Simulation summary

gaseous Ru(CO)4(OH2)⁺, doublet, cation of: aquatetracarbonylruthenium by ωB97X-D3(BJ) -> maximum bond angle θ(C-Ru-O) 168 °